Calculated properties

formula & case & method & remark & C_Q (e²qQ/h) of ¹⁷O [MHz] \\
\hline
non-crystalline InGaZnO$_{4}$ & O atom (bonded to 2 In and 1 Ga; 3.53 Å from the defect) at an O vacancy holding one H (charge +1; as H on metal; the missing O was bonded to 2 In and 1 Ga; nearest metals Ga at 1.9 Å, In at 2.1 Å, In at 2.7 Å, In at 3.5 Å and In at 3.6 Å) & LAK on r2SCAN geometries & such values missed their lab check; a learned potential made the glass & 4.94 \\